First-principles data

* amorphous LaAlO3, reaction Al-O + CH3OH → Al-OCH3 + H-O of one molecule with one Al-O bond, at one 1.72 Å bond picked for a low transition state, with the attacked Al bonded to 4 O, and the leaving O to 1 Al and 2 La at angles of 103° and 143° to the bond: r²SCAN+rVV10 (remark: a learned potential made the glass; other bonds change too; the attacked bond doesn't fully break) ZPE(products) − ZPE(free reactant molecule) − ZPE(empty glass) 0.09 eV
* otherwise uncovered (110) surface of AlSb, reaction Cl* + H* → HCl(g) (recombinative desorption) at two top atoms that face each other across a trough (Al-Cl and Sb-H), 1.61 nm² slab cell: r²SCAN+rVV10 zero-point energy correction to the reaction energy to the separated products -0.03 eV
* (110) surface of silicon with every outermost atom terminated by a single fluorine atom, etch step (*Si)(*SiF)2SiF + H(g) → Si-H-Si, with the radical bridging the two atoms whose bond has parted (H• breaking the Si-Si chain bond), periodic slab with a lateral area of 1.25 nm²: r²SCAN+rVV10 ΔE_ZPE for forming the product from the separated reactants 0.16 eV
* (111) surface of germanium with every outermost atom terminated by a single hydrogen atom, etch step (*Ge)3GeH + Br2(g) → (*Ge)2GeHBr + *GeBr (Br2 breaking the Ge-Ge back bond), periodic slab with a lateral area of 1.25 nm²: r²SCAN+rVV10 (remark: a ligand bridges two atoms, which the equation doesn't show; other bonds change too) ΔE_ZPE for forming the product from the separated reactants 0.02 eV
* amorphous HfO₂ surface with an OH density of 6.7 nm⁻², reaction O-H* + TaCl5 → O-TaCl4* + HCl (first ligand exchange), 1.19 nm² slab cell: r²SCAN+rVV10 (remark: one patch of a glass that a learned potential made) zero-point vibrational contribution to the energy of reaction, from isolated reactants to isolated products -0.10 eV
* silicon-rich amorphous SiN:H containing 13 at.% hydrogen (modeled as Si₅₂N₅₆H₁₆), reaction Si-H + H2 → Si-H + H2 of one molecule with one Si-H bond, for one typical 1.46 Å Si–H bond, with the attacked Si bonded to 1 H, 2 N and 1 Si, and the leaving H to 1 Si: r²SCAN+rVV10 (remark: the glass is a bond-switching model; an exchange, so it measures only a rearrangement of the glass) ZPE of products minus ZPE of reactants (free gas and empty glass as reactants, by-product removed to the gas phase) 0.00 eV
* RuAl(110) at a terrace Br density of 1.0 per nm², etch step *AlBr2 + *Br → AlBr3(g) (the Al is an adatom, and takes Br from the terrace), lateral cell area of 1.00 nm²: r²SCAN+rVV10 (remark: r2SCAN+rVV10's magnetism here may be an artefact; the initial surface has a lower form) zero-point correction to the reaction energy to the separated products -0.01 eV
* a-InGaZnO₄, reaction In-O + HF → In-F + H-O of one molecule with one In-O bond, at one 2.1 Å bond picked for a low product, with the attacked In bonded to 5 O, and the leaving O to 2 In and 2 Zn at angles of 101°, 119° and 128° to the bond: r²SCAN+rVV10 (remark: a learned potential made the glass; the molecule falls apart with no barrier; the attacked bond doesn't fully break) ZPE(products) − ZPE(free reactant molecule) − ZPE(empty glass) 0.12 eV
* a-Ta₃N₅, reaction Ta-N + CH3OH → Ta-OCH3 + H-N of one molecule with one Ta-N bond, at one representative 2.2 Å Ta–N bond, attacked Ta coordinated by 6 N, leaving N by 4 Ta at 97°, 112° and 122° to that bond: r²SCAN+rVV10 (remark: a learned potential made the glass; other bonds change too; the molecule splits at another bond first) ZPE(products) − ZPE(free reactant molecule) − ZPE(empty glass) 0.14 eV
* a-Si₃N₄ with 4.3 NH₂/nm² and 4.3 NH/nm², etch step (*N)SiF3 + HF(g) + HF(g) → *NH + HF(g) + SiF4(g) (HF breaking the last Si-N back bond, with a second HF as the proton's relay; once the site has reacted with 2 HF; the site also has a dative bond to *NH2), 1.16 nm² surface cell, reaction at Si breaking its 1.73 Å bond, initial-state bond distances 1.61, 1.61, 1.63 Å (F) and 1.73, 2.15 Å (N): r²SCAN+rVV10 (remark: its edge-sharing tetrahedra may be unusually reactive; one patch of a glass that a learned potential made; one site of one small amorphous model; the surface is metastable, as it has a lower form) vibrational zero-point energy of the separated products relative to that of the separated reactants 0.06 eV
* a-AlN, reaction Al-N + CH3OH → Al-OCH3 + H-N of one molecule with one Al-N bond, breaking one 1.83 Å bond picked to give a low-energy product, where the target Al has 4 bonds to N and the outgoing N has 3 to Al, the breaking one meeting the others at 116° and 136°: r²SCAN+rVV10 (remark: a learned potential made the glass; other bonds change too; the molecule falls apart with no barrier) ZPE(products) − ZPE(free reactant molecule) − ZPE(empty glass) 0.19 eV
* fivefold site of ScF₃(100), ligand transfer F* + HBr → Br* + HF, which hands Br to a top Sc atom (originally bonded to 5 F), lateral cell area of 1.62 nm²: r²SCAN+rVV10 difference in zero-point vibrational energy between the separated products and the separated reactants 0.06 eV
* clean bixbyite-type In₂O₃(111), etch step *InCl2 + HCl(g) → *InCl2-Cl + H (on 1 O) (HCl splitting its H-Cl bond; once the site has reacted with 2 HCl), periodic slab with a lateral area of 1.78 nm²: r²SCAN+rVV10 (remark: other bonds change too; the product isn't quite the equation's; the reference surface relaxed to a lower form) ΔE_ZPE for forming the product from the separated reactants 0.16 eV
* Ru(101̄0) at a terrace loading of 1.1 Cl/nm², etch step *RuOCl2 + *Cl → RuOCl3(g) (the Ru is an adatom, and takes Cl from the terrace), lateral cell area of 0.92 nm²: r²SCAN+rVV10 (remark: r2SCAN+rVV10's magnetism here may be an artefact; the open-shell product is less sure) zero-point correction to the reaction energy to the separated products -0.03 eV
* Si₀.₅Ge₀.₅(100)-(2×1):H (one H per dimer atom), etch step (*Ge)(*Si)(*SiH)GeH + H(g) → (*Ge)(*SiH)GeH2 + *Si• (H• breaking the Ge-Si back bond, from the Ge side), at a site with one Ge that starts bonded to H at 1.54, Si at 2.40, Si at 2.46 and Ge at 2.44 Å, whose 2.40 Å bond breaks, 1.22 nm² cell: r²SCAN+rVV10 (remark: one random arrangement of the alloy) ΔE_ZPE for forming the product from the separated reactants 0.18 eV
* clean InN(11-20), reaction SiH4(g) → SiH3* + H* (dissociative adsorption; SiH3 goes to the N atom and H to the In atom) at two bonded surface atoms (bare In and bare N), 1.40 nm² cell: r²SCAN+rVV10 difference in zero-point energy between the product and the separated reactants (product minus reactants) 0.03 eV
* (110) MgF₂ surface, ligand transfer F* + Al(CH3)3 → CH3* + AlF(CH3)2, which hands CH3 to a top Mg atom (originally bonded to 5 F; already with 1 CH3 in place of as many F), lateral cell area of 1.58 nm²: r²SCAN+rVV10 (remark: the product has a lower form) difference in zero-point vibrational energy between the separated products and the separated reactants -0.03 eV
* hydroxylated rutile SnO₂(110) (4.7 terminal OH nm⁻², 4.7 bridging OH nm⁻²), reaction O-H* + Sn(hmds)2 → O-Sn(hmds)* + SiMe3(NHSiMe3) (first ligand exchange; hmds = bis(trimethylsilyl)amido), 1.29 nm² slab cell: r²SCAN+rVV10 (remark: other bonds change too; sensitive to the slab's thickness) zero-point vibrational contribution to the energy of reaction, from isolated reactants to isolated products -0.01 eV
* bare GaP(110), etch step SF4(g) → F (on 1 Ga) + SF3 (on 1 P) (SF4 breaking its S-F bond), 1.25 nm² cell: r²SCAN+rVV10 reaction ZPE change, ΔZPE_rxn (product minus separated reactants) 0.00 eV
* Ta(110) with 4.9 Cl per nm² on its terrace, etch step *TaOCl + *Cl → TaOCl2(g) (the Ta is an adatom, and takes Cl from the terrace), 1.23 nm² cell: r²SCAN+rVV10 (remark: the open-shell product is less sure) zero-point correction to the reaction energy to the separated products -0.02 eV
* a-HfSiO₄, reaction Si-O + HCl → Si-Cl + H-O of one molecule with one Si-O bond, for cleavage of one typical Si–O bond of length 1.65 Å, Si center bound to 4 O, departing O bound to 1 Si and 2 Hf, angles at O of 125° and 137° to the bond: r²SCAN+rVV10 (remark: a learned potential made the glass; other bonds change too) ZPE(products) − ZPE(free reactant molecule) − ZPE(empty glass) 0.14 eV
* a-TeO₂, reaction Te-O + HF → Te-F + H-O of one molecule with one Te-O bond, at one 1.84 Å bond picked for a low transition state and for a low product, with the attacked Te bonded to 3 O, and the leaving O to 1 Te: r²SCAN+rVV10 (remark: a learned potential made the glass; the molecule splits at another bond first; the attacked bond doesn't fully break) ZPE(products) − ZPE(free reactant molecule) − ZPE(empty glass) 0.09 eV
* hydroxylated (101) face of α-cristobalite (SiO₂) bearing 4.9 Q³ silanols per nm², etch step (*O)SiF3 + HCl(g) + H2O(g) → *OH + H2O(g) + SiClF3(g) (HCl breaking the last Si-O back bond, with H2O as the proton's relay; once the site has reacted with 2 HF), periodic slab with a lateral area of 1.63 nm²: r²SCAN+rVV10 vibrational zero-point energy of the separated products relative to that of the separated reactants 0.12 eV
* clean In₀.₅Ga₀.₅As(110) slab, etch step *InF2 + HF(g) → *InF2-F + H (on 1 As), where F is shared with Ga (HF splitting its H-F bond; once the site has reacted with 2 HF), lateral cell area of 1.46 nm²: r²SCAN+rVV10 (remark: the alloy is an ordered stand-in) reaction ZPE change, ΔZPE_rxn (product minus separated reactants) 0.00 eV